{"formula": "In2SnTe", "sg": "I-42d", "xc": "SevenNet-l3i5 (machine-learned potential)", "modulus of rigidity (Hill average) [GPa]": 5.82, "Hill-averaged Young's modulus [GPa]": 16.44, "second-order elastic constant C11 [GPa]": 38.40, "second-order elastic constant C12 [GPa]": 28.73, "second-order elastic constant C13 [GPa]": 26.75, "second-order elastic constant C33 [GPa]": 36.25}